DFT results

We ran HISS on a vacancy of Zn in zinc-blende ZnSe (space group F-43m) (net spin 1 μB at charge +1 and 0 μB at charge 0) (remark: the same atoms are lower as another defect; such values missed their lab check) and found that its effective phonon energy (charge +1, along the +1/0 configuration coordinate) is 12 meV, its relaxation energy (charge 0, from the geometry of charge +1) is 0.51 eV, its Huang Rhys factor (charge 0, from the geometry of charge +1) is 36, its effective phonon energy (charge 0, along the +1/0 configuration coordinate) is 13 meV and its emission width at 0 K (electron capture at charge +1) is 0.21 eV.
We ran hybrid DFT (HSE06) on Mg-W co-doped m-Hf0.5Zr0.5O2 (P21/c), 6.25 cat% Mg and 6.25 cat% W (stress-free, one quasi-random Hf14Zr14Mg2W2O64 cell) and found that its mean static permittivity (at fixed strain) is 19.3, its lowest principal static permittivity (at fixed strain) is 15.9, its middle principal static permittivity (at fixed strain) is 20.3 and its highest principal static permittivity (at fixed strain) is 21.8.
We ran ωB97M-V/SMD//B3LYP-D4 on the cleavage of the Sc–O bond by aqueous F⁻ in the ScCl2(H2O)-OSc(OH)2(H2O) cluster model of Sc2O3 (3 further explicit waters, etchant at 1 mol/L, a path on which the metal first binds the new group) (remark: this method missed its lab check; includes the metal's uptake of water; the metal may hold too few waters; forms with a further bridge, which can be much lower, were left out) and found that its electronic energy of the reactant complex relative to the separated reactants is -186.0 kJ/mol, its electronic energy of the first transition state relative to the separated reactants (Sc-F forms) is -158.2 kJ/mol, its electronic energy of the intermediate relative to the separated reactants (with the bond whole and a new group other than water on the metal) is -209.5 kJ/mol, its electronic energy of the second transition state relative to the separated reactants (Sc-O breaks and H transfer) is -151.2 kJ/mol and its electronic energy of the product complex relative to the separated reactants is -173.7 kJ/mol.
When the etch step *SnBr + HBr(g) → *SnBr-Br + H (on 1 O) (HBr splitting its H-Br bond; once the site has reacted with 1 HBr) on pristine rutile SnO2(110) (1.29 nm² cell) is calculated with r²SCAN+rVV10 (remark: sensitive to the slab's thickness; the saddle covers only a later part of the step; charges from the smooth valence density), the Bader charge of the reacting Sn atom at the transition state is 2.47 e, the Bader charge of the reacting O atom at the transition state is -1.24 e, the Bader charge of the reacting Br atom at the transition state is -0.29 e and the Bader charge of the reacting H atom at the transition state is 0.32 e.
When an O atom (bonded to 5 Zn; 3.70 Å from the defect) at interstitial H (charge -1; as a hydroxyl; nearest metals Ga at 2.4 Å, Zn at 2.6 Å, Zn at 2.7 Å, Zn at 2.8 Å and Zn at 2.8 Å) in amorphous Ga-Zn oxide (Ga:Zn = 1:5) is calculated with HSE06 on r²SCAN geometries (remark: such values missed their lab check; a learned potential made the glass; metals trap two of the electrons, and in HSE06 such forms are almost never as stable as charge +1; includes a lasting rearrangement of the glass), the quadrupole coupling C_Q of ¹⁷O is 2.60 MHz.
We ran ωB97X-D3(BJ) on the ligand-exchange pathway from InH2F + SiH4 to InH3 + SiH3F in the gas phase and found that its In-F distance (reacting bond in the first reactant) is 1.96 Å, its In-F Mayer bond order (reacting bond in the first reactant) is 0.80, its Hirshfeld charge on the In in the first reactant is 0.63 e, its Si-H distance (reacting bond in the second reactant) is 1.48 Å, its Si-H Mayer bond order (reacting bond in the second reactant) is 0.96 and its Hirshfeld charge on the Si in the second reactant is 0.29 e.
We ran RPBE on a Si DB backed by three N atoms near the GaN(1-100)/Si3N4 interface (5.0 Å into the amorphous Si3N4 from interface 2, total charge 0, reaction: Si• + H2 → Si-H + H) (remark: one path at one site in one model; an end point may not be fully relaxed; the bonds that change differ from those named; not checked against measurements) and found that its reaction energy from separated reactants to separated products is 1.10 eV.
We ran optB88-vdW//rev-vdW-DF2 on the surface reaction Al(CH3)2Cl(ads) + RuF5(ads) → Al(CH3)2ClF(ads) + RuF4(ads) on Al/Ru-terminated RuAl(110) (remark: the same calculation in rev-vdW-DF2 missed its lab check; the path may rise further; only an estimate, as no saddle converged; further bonds break past the saddle) and found that its activation barrier from the separately adsorbed reactants is 0.34 eV.
We ran DFT-PBEsol on diffusion of the pair of substitutional Si and a vacancy on Ni sites along the Σ5 (310)[001] symmetric tilt grain boundary in CsCl-type NiAl (remark: not checked against measurements; a path might leave an antisite behind; the defect's lowest form includes an antisite, and might come apart; a lower path may exist) and found that its migration barrier in the easiest direction minus the bulk's is -1.53 eV and its migration barrier in the easiest direction minus the bulk's, plus the segregation energy is -3.11 eV.
We ran PW6B95-D3(BJ)//ωB97X-D3(BJ) on the reactant complex of the gas-phase protolysis Ta(CH3)3Cl2 + CH3SH → Ta(CH3S)(CH3)2Cl2 + CH4 (singlet) (remark: not checked against measurements) and found that its enthalpy at 298 K relative to the separated reactants is -23.3 kJ/mol.
When the gas-phase dissociative electron attachment e⁻ + NiMe2(cod) → NiMe(cod)⁻ (rearranged) + CH3 (cod: 1,5-cyclooctadiene) is calculated with B2GP-PLYP-D3(BJ)//ωB97X-D3(BJ) (remark: not checked against measurements), the thermochemical threshold energy at 0 K is 1.12 eV.
We ran rev-vdW-DF2 on the band of the bend of CH bonded to two C and Hf (mixed with the C-C stretch of CH bonded to two C and Hf; the 3rd highest in wavenumber of 6 such; 4 modes per cell) at the reacting site before the step O-Hf(C5H5)2Cl* + H2O → O-Hf(C5H5)2(OH)* + HCl (earlier: HfCp2Cl2 binds at O-H and loses Cl as HCl) on α-cristobalite SiO2(101) surface with 4.9 single silanol groups per nm² (1.6 nm² cell) (remark: such values missed their lab check in r2SCAN+rVV10) and found that its harmonic wavenumber (intensity-weighted mean) is 1057 cm-1.